Calculated properties

We ran PBEsol ΔSCF on r2SCAN+rVV10 geometries on an O atom (in C6H16O4V; bonded to C and V; accepting an H bond from O; one of 2 alike) of the adsorbed product of the step O-VO(OiPr)2* + H2O → O-V(OH)2(OiPr)2* (earlier: VO(OiPr)3 binds at O-H and loses OiPr as iPrOH) on α-cristobalite SiO2(101) surface with 4.9 single silanol groups per nm² (areal coverage of 0.61 per square nanometer) (remark: not checked against measurements; the product may have lower forms) and found that its core-level O 1s binding-energy shift (relative to O bonded to C and V in gaseous VO(OiPr)3) is 0.51 eV.
We ran ωB97M-V/SMD//B3LYP-D4 on the transition state in the aqueous cleavage of the Si-N bond of Si(CH3)3-NHSiH3 (a cluster model of SiCN) by HF with H3PO4 (3 further explicit waters, etchant at 1 mol/L, its parts already together, direct path with no adduct; at this point: Si-F forms, Si-N breaks and H transfer) and found that its Wiberg bond index of the Si–N bond to the leaving group is 0.52, its IAO partial charge of the central Si is 1.49 e, its partial charge on the leaving nitrogen from intrinsic atomic orbital analysis is -0.92 e and its Si-F Wiberg bond order (forming bond) is 0.10.
We ran HSE06 on a germanium-for-lanthanum substitution adjacent to a vacancy on the oxygen sublattice (Ge_La–V_O) in hexagonal lanthana (space group #164) (charge 0, spin 1/2, on the O site with 4 La at a mean 2.39 Å, about Cs symmetry, nucleus: La with 7 O at 2.34 to 2.94 Å, 3.89 Å from the atom with the most spin, mean of 2 alike) (remark: this charge is never the stable one; the isotropic part lacks core polarization) and found that its smallest-magnitude principal value of the ¹³⁹La hyperfine tensor is 5.31 MHz, its middle eigenvalue of the ¹³⁹La hyperfine interaction tensor (ordered by absolute value) is 5.49 MHz and its largest-magnitude principal value of the ¹³⁹La hyperfine tensor is 12.8 MHz.
When cleavage along the (111) plane of RuTi (space group #221) (complementary Ti- and Ru-terminated surfaces, initial interplanar distance 0.89 Å at the cleavage plane) is calculated with r2SCAN (remark: r2SCAN probably overstates the clean faces' magnetism), the unrelaxed E_sep (opening δ = 0.15 Å) is 0.143 J/m^2, the unrelaxed E_sep (opening δ = 0.3 Å) is 0.505 J/m^2, the unrelaxed E_sep (opening δ = 0.45 Å) is 0.999 J/m^2, the unrelaxed E_sep (opening δ = 0.6 Å) is 1.559 J/m^2, the unrelaxed E_sep (opening δ = 0.66 Å) is 1.789 J/m^2 and the unrelaxed E_sep (opening δ = 0.8 Å) is 2.323 J/m^2.
We ran r2SCAN with HSE06 band edges on manganese at an interstitial site (Mn_i) in cubic STO (remark: a lower state may be missing; less sure for a partly filled d or f shell; the host's gap is unsure) and found that its (+3/+4) level relative to the valence band maximum is 0.72 eV, its (+3/+4) level's depth below the conduction band minimum is 2.61 eV, its (+2/+3) level relative to the valence band maximum is 2.30 eV and its (+2/+3) level's depth below the conduction band minimum is 1.03 eV.
We ran PBEsol on Zr migration by the interstitial mechanism in Si2N2O (space group Cmc21) (path: the lowest for long-range travel along one line, charge +2) (remark: the supercell may bias an open shell's anisotropy; not checked against measurements) and found that its lowest principal component of the activation elastic dipole tensor, transition state minus the orientation average of the ground state (positive if the crystal expands) is -1.9 eV, its intermediate principal component of the activation elastic dipole, saddle point minus orientation-averaged ground state (positive if it expands the crystal) is 3.1 eV and its largest eigenvalue of ΔP_ij = P_ij(saddle) − ⟨P_ij(ground state)⟩ averaged over orientations (positive for lattice expansion) is 7.5 eV.
When the reaction Ga-O + HBr → Ga-Br + H-O of one molecule with one Ga-O bond in InGaZnO4 in the amorphous state (at one typical 1.84 Å bond of the attacked GaO4 unit, leaving O shared by 2 Ga and 1 Zn, its other bonds at 118° and 122° to this one) is calculated with PBE0-D3(BJ) on r2SCAN+rVV10 geometries (remark: the same calculation in r2SCAN+rVV10 missed its lab check on reaction energies; a learned potential made the glass; other bonds change too; the search is unsure in glasses with a metal; the molecule falls apart with no barrier; the attacked bond doesn't fully break; includes a lasting rearrangement of the glass), the ΔE_r with respect to the isolated gas molecule and the empty glass host (exothermic if < 0) is 1.62 eV.
When a vacancy adjacent to hydrogen at an interstitial site (V_Ge–H_i) in germanium (Ge) (S = 1/2 center of roughly Cs symmetry in charge state -2, lattice constants from experiment) is calculated with r2SCAN on HSE06 geometries (remark: probably depends on the cell's size; sensitive to the k-mesh), the total spin population on the Ge atoms is 0.98 electrons and the total spin population on the H atoms is 0.02 electrons.